Calculated properties

formula  symmetry  functional  density of states within about 0.4 eV of the Fermi energy [states/eV per atom]
TiTa5  No. 10  HSE12+SOC  1.006